crystal	symmetry	functional	result
Mg2CdZn2Se5	I-4m2, No. 119	PBEsol	frequency of the lowest Γ-point optical mode (negative values denote imaginary frequencies) 35.50 cm⁻¹; direction-averaged optical dielectric constant 6.248; zero-frequency electronic refractive index (directional average) 2.500
FePt2	C2/m, No. 12	HSEsol	net magnetization 1.3 μ_B/atom